Computed values

formula & symmetry & system & theory & remark & result \\
\hline
formation of the BCl(NCO)⁺/Cl⁻ ion pair in electron collisions with free BCl2(NCO) molecules & - & - & B2GP-PLYP-D3(BJ)//ωB97X-D3(BJ) & not checked against measurements & thermochemical threshold energy at 0 K 8.39 eV \\
clean (100) surface of silicon with p(2×2) ordering of buckled dimers & - & N atom (bonded to 2 H and N, and to Si of the surface) of intact adsorbed N2H4, coverage 0.85 per nm² & r2SCAN ΔSCF on r2SCAN+rVV10 geometries & at best metastable, as a reacted form is lower & core-level N 1s binding energy (from the vacuum level of the adsorbate-free surface, calibrated to one measured line) 407.12 eV \\
Ga/Ta co-substituted anatase TiO2 with 3 Ga and 3 Ta on the Ti sublattice per 8 f.u. & - & one quasi-random cell, stress-free & DFT-PBEsol & the same calculation in r2SCAN+rVV10 missed its lab check; these methods wrongly put other TiO2 phases below rutile & energy relative to the rutile phase 26.6 meV per formula unit \\
wurtzite GaN alloyed with Zn and Zr at 16.7% and 16.7% of the cation sites, respectively & - & (0001) film at 0% biaxial strain, one quasi-random Ga32Zn8Zr8N48 cell, single domain & DFT-PBEsol & not checked against measurements & elastic constant C11 278 GPa; elastic constant C12 130 GPa; elastic constant C13 111 GPa; elastic constant C33 251 GPa; elastic constant C44 71 GPa \\
amorphous multicomponent oxide with In, Ga and Zn cations in a mole ratio of 2:2:1 & - & O atom (bonded to 2 In and 1 Ga at 1.93 to 2.17 Å), defect-free, quenched sample 6 & HSE06 on r2SCAN geometries & such values missed their lab check; a learned potential made the glass & quadrupole coupling C_Q of ¹⁷O 5.18 MHz \\
Al2O3 on (0001) Al0.25Ga0.75N & - & O atom (bonded to 4 Al at 1.78 to 2.15 Å; 2.4 Å from the defect's centre; 4.9 Å into the amorphous Al2O3 from the interface at the Ga face (0001) of Al0.25Ga0.75N) at an O vacancy (charge 0; 3.9 Å into the amorphous Al2O3 from the interface at the N face (000-1) of Al0.25Ga0.75N) in a stack & r2SCAN ΔSCF on HSE06 geometries & atoms' shifts narrowly missed their lab check; one small model of the interface; the glass has partly ordered & core-level O 1s binding-energy shift (relative to the mean line inside the amorphous Al2O3 without the defect) -0.32 eV \\
Ti at the Σ9 (221)[1-10] symmetric tilt grain boundary in fcc Rh & - & one solute atom per 0.87 nm² & RPBE & the same calculation in r2SCAN missed its lab check & segregation energy from a substitutional site in bulk Rh (negative if bound) (most stable site) -0.16 eV \\
free pair of neutral rhodium and cesium atoms & - & lowest electronic state found, relative to the separate atoms & scalar-relativistic MP2 & not checked against measurements & interaction energy (0.8 Å apart) 682.6 eV; interaction energy (1 Å apart) 273.0 eV; interaction energy (1.1 Å apart) 171.2 eV; interaction energy (1.2 Å apart) 107.0 eV; interaction energy (1.3 Å apart) 66.49 eV; interaction energy (1.4 Å apart) 40.81 eV \\
m-HfO2 & - & Ta in an interstitial position, net spin 1 μB at charge +2 and 0 μB at charge +1 & DD-r2SCAN + one-dimensional multiphonon theory with HSE06 coupling & other routes probably dominate; near or past the s-wave limit, so it only shows fast capture; such values missed their lab check badly, and real capture can be far faster & direct multiphonon capture cross-section at 300 K (electron capture at charge +2) 5e-17 cm² \\
bixbyite In2O3 & - & Cl in an interstitial position & r2SCAN with HSE06 band edges & a lower state may be missing; an unsure finite-size correction; the host's gap may be too narrow & transition level above valence band (+3/+1) 0.51 eV; transition level below conduction band (+3/+1) 2.09 eV \\
B-substituted wurtzite AlN (25% of all cation sites) with neighboring c-plane cation layers filled one by one & - & stress-free, Al36B12N48 cell, uniform polarization reversal through the layered hexagonal structure & r2SCAN+rVV10 & - & volume per cation site (at the transition state) 18.84 Å³; c/a ratio (at the transition state) 1.246; theoretical band gap (at the transition state) 3.47 eV \\
β-Si3N4(0001) slab with 6.0 NH2 and 6.0 NH surface sites per nm² & - & reaction N-H* + SiH2Cl2 → N-SiHCl2* + H2 (first ligand exchange), 1.50 nm² cell & r2SCAN+rVV10 & - & highest occupied level of the slab (before the step, relative to vacuum) -4.24 eV; lowest unoccupied level of the slab (before the step, relative to vacuum) -0.54 eV \\
erbium-doped Hf0.5Zr0.5O2 in the polar Pca2_1 phase, Er on 6.25% of cation sites with compensating V_O on 1.56% of O sites & - & (001) film at +2% biaxial strain, one quasi-random Hf15Zr15Er2O63 cell, single domain, axis 1 the long one and 3 along the polarization as counted from fluorite & r2SCAN+rVV10 & not checked against measurements & elastic constant C44 82 GPa; elastic constant C55 65 GPa; elastic constant C66 98 GPa \\
reduced-density amorphous InGaZnO4 (ρ = 5.24 g cm⁻³) & - & O atom (bonded to 2 Ga and 1 Zn at 1.81 to 2.12 Å), defect-free, quenched sample 6 & r2SCAN with semicore states & such values missed their lab check; a learned potential made the glass & quadrupole coupling C_Q of ¹⁷O 5.55 MHz \\
94° (-1 -2 1)/(-3 -2 5) asymmetric grain boundary in FeB-type TiSi & - & - & DFT-r2SCAN & not checked against measurements & grain boundary energy 1.54 J/m² \\
wurtzite AlN alloyed with Mg and Si at 25% and 25% of the cation sites, respectively & - & stress-free, one quasi-random Al24Mg12Si12N48 cell, uniform polarization reversal through the layered hexagonal structure & HSE06 on r2SCAN+rVV10 geometries & not checked against measurements & switching barrier 267.8 meV per formula unit \\
the reaction Mo(CH2CHCHCH2)(CH2CHCHCH)* → Mo(CH2CHCHCH2)* + CH2CHCHCH* on Mo(110) & - & - & harmonic transition-state theory on RPBE//rev-vdW-DF2 & - & log10 of the forward rate constant in s⁻¹ (200 °C) 3.1; log10 of the forward rate constant in s⁻¹ (300 °C) 4.7; log10 of the forward rate constant in s⁻¹ (400 °C) 5.8; log10 of the backward rate constant in s⁻¹ (300 °C, per site at unit coverages) 3.6 \\
surface step CH3CH(CH3)NCHCNC(CH2)CH3* + O* → CH3CH(CH3)NCHCNC(CH2)CH2* + OH* on the (111) face of nickel & - & - & optB88-vdW//rev-vdW-DF2 & the same calculation in rev-vdW-DF2 missed its lab check; the barrier may be too low, as DFT didn't follow the whole path & activation barrier from the separately adsorbed reactants 1.22 eV \\
amorphous multicomponent oxide with In, Ga and Zn cations in a mole ratio of 3:1:2 & - & O atom (neighbours In at 2.06 Å (which has 4 O), In at 2.07 Å (5 O), In at 2.17 Å (5 O); 2.08 Å from the defect) at an O vacancy (charge +2; the missing O was bonded to 2 In and 1 Ga; nearest metals In at 2.3 Å, In at 2.4 Å, Ga at 2.6 Å, Zn at 3.4 Å and Ga at 3.5 Å) & LAK on r2SCAN geometries & such values missed their lab check; a learned potential made the glass & quadrupole coupling C_Q of ¹⁷O 5.16 MHz; field-gradient asymmetry η 0.38 \\
cubic MgO (110) slab model (rock salt, Fm-3m, 10 cation layers, no substrate) & - & 2×2 cell, with 1 H2O taken up on each face per 50 Å² cell & r2SCAN+rVV10 & not checked against measurements; sensitive to the arrangement of H; the k-mesh can miss a band edge & ionisation energy (mean of both faces) 4.90 eV; electron affinity (mean of both faces) 1.81 eV; theoretical band gap (counting any surface states) 3.10 eV \\
Hf⁺ + SH + 2e⁻ product channel in the electron ionization of gas-phase Hf(SH) & - & - & ωB97M-V//ωB97X-D3(BJ) & not checked against measurements; spin-contaminated; an atom's spin-orbit lowering may be too small; the neutral has a lower form & thermochemical threshold energy at 0 K 10.22 eV \\
unsupported (011) nanosheet comprising 4 cationic layers of orthorhombic Pca21-Hf0.5Zr0.5O2 & - & polar axis c, Hf and Zr in alternate planes, with 1 × (OH⁻ added on the positive face and H⁺ added on the negative face) per 37 Å² cell & r2SCAN on r2SCAN+rVV10 geometries & not checked against measurements & surface energy (mean of both faces, relative to the crystal and free H2O at 0 K) 1.08 J/m²; energy relative to the bulk monoclinic (P21/c) phase and free H2O at 0 K 686.0 meV per cation; energy of the crystal that it was cut from relative to the bulk monoclinic (P21/c) phase 54.6 meV per cation; energy change from the bare film (per pair of charges put on the faces, taking up H2O, negative if favorable) -3.269 eV \\
the reaction SiHI* → SiH* + I* on Si-terminated IrSi(011) (axes b < a < c) & - & - & rev-vdW-DF2 & this method missed its lab check & activation barrier from the adsorbed reactant 0.41 eV \\
formation of the LaCl2⁺/Br⁻ ion pair in electron collisions with free LaCl2Br molecules & - & - & B2GP-PLYP-D3(BJ)//ωB97X-D3(BJ) & not checked against measurements & thermochemical threshold energy at 0 K 7.38 eV \\
MoSi2 & #139 & vacancy-mediated Ge diffusion, on Si's site, paired with a vacancy of Si, rich limits set by the pure elements or spontaneous vacancies, ignoring other compounds & PBEsol on r2SCAN geometries & the same calculation in r2SCAN missed its lab check; may not be converged with the cell's size; diffusion in real samples may be far faster & activation energy of diffusion with equilibrium vacancies (Mo-rich) 2.23 eV; activation energy of diffusion with equilibrium vacancies (Si-rich) 3.13 eV \\
hexagonal La2O3 & P-3m1 & interstitial Cu & DFT-HSE06 & - & distance from the Cu atom to its nearest neighbour, O (charge +3) 1.82 Å; distance from the Cu atom to its nearest neighbour, O (charge +2) 1.92 Å; distance from the Cu atom to its nearest neighbour, O (charge +1) 2.09 Å; distance from the Cu atom to its nearest neighbour, O (charge -1) 2.53 Å \\
rutile TiO2 with 3 Sn for Ti in 8 formula units & - & one quasi-random cell, stress-free, space group Imm2, the ideal rutile cell's axes a ≤ b & PBEsol on r2SCAN+rVV10 geometries & not checked against measurements; functionals give different space groups & mean Born effective charge of O along a -2.64 e; mean Born effective charge of O along b -2.64 e; mean Born effective charge of O along c -3.14 e \\
gas-phase dissociative electron attachment e⁻ + ZrF(NMe2)2 → ZrF(NMe2)⁻ + NMe2 & - & - & ωB97M-V//ωB97X-D3(BJ) & not checked against measurements & thermochemical threshold energy at 0 K 3.30 eV \\
gas-phase dissociation SbCl2(NHMe) → SbCl2 + NHMe & - & - & CCSD(T)//ωB97X-D3(BJ) & not checked against measurements & bond dissociation energy at 0 K 2.70 eV \\
GeSi3 & P-4m2 & interstitial N, an ordered alloy & r2SCAN with HSE06 band edges & a lower state may be missing; this method missed its lab check & transition level above valence band (+1/0) 0.12 eV; transition level below conduction band (+1/0) 0.80 eV; transition level above valence band (0/-1) 0.73 eV; transition level below conduction band (0/-1) 0.19 eV \\
N at the (11-22)[1-100] symmetric tilt grain boundary in hcp Ru & - & one solute atom per 0.95 nm² & DFT-r2SCAN & this method missed its lab check & segregation energy from an interstitial site in bulk Ru (negative if bound) (most stable site) -0.66 eV \\
clean Al(100) surface after uptake of 9.4 Cl atoms/nm² & - & 1.27 nm² cell & r2SCAN+rVV10 & a rebuilt layer, which a real surface needn't reach & mean Cl-Al bond length (added Cl bonded to 1 Al) 2.088 Å \\